Calculated properties

Formula  Space group  Method  Volume [Å³/atom]
HfAlC2  P4/mmm  r²SCAN  11.4